Simulation summary

At the r²SCAN+rVV10 level, CsLiBe2I3Br3 (P1) shows a formation energy of -1.3 eV/atom. At the r²SCANh level, CdGe7P2 (I-4m2) shows a formation energy of 0.0 eV/atom.